{"formula": "PbHgSe2", "sg": "Cm", "xc": "r2SCAN+rVV10", "mean distance from the Hg site to its 3 nearest neighbours [Å]": 2.626}